Simulation summary

RbReO4 (rubidium perrhenate) [I41/a] | hybrid DFT (HSE06) | theoretical Eg 5.8 eV
soluble anhydrite (calcium sulfate) [P6222] | hybrid DFT (HSE06) | theoretical Eg 7.6 eV
ordered CdSe0.25S0.75 [Pmn21] | DFT (r2SCAN) | theoretical Eg 1.5 eV
Ca2Ni2Cu intermetallic [Immm] | DFT (r2SCAN) | theoretical Eg 0.0 eV
silver cadmium indium sulfide AgCd2InS4 [Cm] | DD-r2SCANH with spin-orbit coupling | theoretical Eg 1.6 eV
calcium nickel silicide Ca2NiSi [R3m] | DFT (r2SCAN) | theoretical Eg 0.0 eV
Ge2As2Te5 [P-3m1] | r2SCAN+D4 | theoretical Eg 0.3 eV
silver indium tin sulfide AgInSnS4 [P4122] | hybrid DFT (HSE06) | theoretical Eg 1.7 eV
ScCrOSe2 [Pnma] | hybrid DFT (HSE06) | theoretical Eg 1.4 eV
HfSe3 (hafnium triselenide) [P21/m] | HSE06+D3 | theoretical Eg 0.6 eV [experiment: optical gap 1.02 eV (ZrSe3 type, diffuse reflectance spectroscopy)]
Sb3AsTe6 [R3m] | hybrid DFT (HSE06) | theoretical Eg 0.5 eV
Ag2HgGeSe2S2 [C2] | HSE06 with spin-orbit coupling | theoretical Eg 1.0 eV
fluorapatite (calcium fluoride phosphate) | DD-RSH-CAM | theoretical Eg 9.9 eV
Sc2Ni3Be [P63/mmc] | DFT (r2SCAN) | theoretical Eg 0.0 eV
Cd2Ge2AsP3 [C2] | hybrid DFT (HSE06) | theoretical Eg 1.4 eV
cobalt nickel silicide CoNiSi4 [R-3m] | DFT (PBEsol) | theoretical Eg 0.0 eV